Simulation summary

- BFe5Si2(100) surface (I4/mcm, no. 140): r2SCAN meta-GGA surface formation energy 2.37 J m⁻²
- Zr4PtGa3 (Amm2), (210) surface: r2SCAN meta-GGA surface formation energy 1.64 J m⁻²
- Mn3Ir (I4/mmm), (110) surface: r2SCAN meta-GGA surface formation energy 2.09 J m⁻²
- O4PtTi(130) surface (Cmmm, no. 65): r2SCAN meta-GGA (remark: may be polar) surface formation energy 1.49 J m⁻²
- Au2PdV2(11-2) surface (C2/m, no. 12): r2SCAN meta-GGA surface formation energy 1.46 J m⁻²
- In2SSe2(021) surface (Cc, no. 9): r²SCAN+rVV10 surface formation energy 0.58 J m⁻²
- Fe2NiO4(001) surface (Pmma, no. 51): r²SCAN+U surface formation energy 1.35 J m⁻²
- V2NiCuSi2 (Pmn21), (001) surface: r2SCAN meta-GGA surface formation energy 2.28 J m⁻²